Task: estimate the DD-PBE0 on HSE06 geometries result for F on O's site next to N on O's site in rutile GeO2 (P42/mnm) (charge +1, spin 1/2, about C2v symmetry, nucleus: Ge with 5 O at 1.86 to 1.88 Å and 1 N at 1.97 Å, 1.97 Å from the atom with the most spin) (remark: the isotropic part lacks core polarization).
Answer: isotropic ⁷³Ge hyperfine constant 12.4 MHz and uniaxial part (A∥ − A_iso)/2 of the Ge-73 hyperfine tensor 0.41 MHz

Q: What does HSE06 hybrid DFT give for a Pt_{Ge} center in diamond-cubic germanium (at the measured lattice, charge +1, spin 1/2, about C3v symmetry, nucleus: Ge with 4 Ge at 2.44 to 2.46 Å, 4.05 Å from the atom with the most spin, mean of 3 alike) (remark: sensitive to the k-mesh; rough, as it's sensitive to the k-mesh; the isotropic part lacks core polarization)?
A: The isotropic ⁷³Ge hyperfine constant is -19.8 MHz and the uniaxial part (A∥ − A_iso)/2 of the Ge-73 hyperfine tensor is -1.98 MHz.

Q: What does r2SCAN on HSE06 geometries give for Ta on Si's site in zinc-blende SiGe (F-43m) (an ordered alloy, charge 0, spin 1/2, about D2d symmetry, nucleus: Ge with 4 Si at 2.40 Å, 8.21 Å from the atom with the most spin, mean of 8 alike) (remark: the isotropic part lacks core polarization)?
A: The isotropic ⁷³Ge hyperfine constant is -0.67 MHz and the uniaxial part (A∥ − A_iso)/2 of the Ge-73 hyperfine tensor is -0.03 MHz.